Simulation summary

formula; space group; case; method; remark; result
rhombohedral CdLa2MnO6; R-3, No. 148; -; r²SCAN; -; volume per atom 12.9 A^3/atom
trigonal Al3As6Ga2In; P3m1, No. 156; +1.6% uniaxial strain along [11-20], other dimensions held; r2SCAN+D3(BJ); -; electron effective mass 0.16 mₑ
hexagonal GaNiSc; P-62m, No. 189; -1.5% uniaxial strain along [1-100]; PET-OMat-S (machine-learned potential); -; "strain-induced change in total energy 1.228 meV per atom; σ (uniaxial, tension positive) -1.635 GPa"
monoclinic Ge3S2Sn3Te4; Pm, No. 6; -; HSE06; -; calculated bandgap 0.29 eV
orthorhombic Mo2ReS8V; Imm2, No. 44; -1.2% biaxial strain in the (010) plane; r2SCAN+rVV10; -; calculated lowest direct band-gap energy E_dir 1.403 eV
RuCuAl; Imma; +1% uniaxial strain along [001], other dimensions held; r²SCAN; -; "density of states within about 0.2 eV of the Fermi energy 0.532 states/eV per atom; spin polarization around the Fermi energy -28.04 %; maximum atom-resolved spin moment 1.021 μ_B; strain-induced change in total energy 1.234 meV per atom; σ (uniaxial, tension positive) 3.190 GPa"
NaLu2NbO6; P21/c; -; MACE-MPA-0 (machine-learned potential); -; minimum optical phonon frequency ω_min at the Γ point (imaginary modes negative) 56.52 cm⁻¹
monoclinic GaLa2NiO6; C2/m, No. 12; spins ferromagnetic; PBEsol; -; magnetization M 0.10 μ_B/atom
triclinic C10H12O8; P-1, No. 2; -; HLE16; doubtful; hole effective mass m_h* harmonically averaged over directions 9.072 mₑ
trigonal AgPdS4V2; P312, No. 149; -; r²SCAN; -; density of states within about 0.4 eV of the Fermi energy 0.505 states/eV per atom
monoclinic Ag2SmZn; C2/c, No. 15; -; PET-OMat-S (machine-learned potential); without LO-TO splitting; highest-frequency Γ mode without LO–TO splitting 188 cm⁻¹
trigonal C5Si4Sn3; P3m1, No. 156; -; MACE-MPA-0 (machine-learned potential); -; "C11 74.38 GPa; C12 98.77 GPa; C13 91.84 GPa; C33 163.6 GPa; C44 16.70 GPa"
monoclinic C3S2Ti6; C2/m, No. 12; -2% biaxial strain in the (100) plane; HSEsol; -; "density of states within about 0.4 eV of the Fermi energy 0.346 states/eV per atom; strain-induced change in total energy 10.76 meV per atom; average in-plane normal stress (+ tensile, − compressive) -6.910 GPa"
orthorhombic Sb3SeY4; Pmm2, No. 25; -; PET-OMAD-S (machine-learned potential); -; volume per atom 28.2 A^3/atom
Mg2Lu2O5; P63/mmc; -; HSE06; -; "E_onset (α = 10 μm⁻¹) 5.957 eV; reflectance at 589 nm 8.465 %; index of refraction at 589 nm 1.821; optical extinction coefficient at a wavelength of 589 nm 0.000; index of refraction at 193 nm 2.189; optical extinction coefficient at a wavelength of 193 nm 0.278"
orthorhombic FeV15; Cmmm, No. 65; -; PBEsol; -; volume per atom 12.7 A^3/atom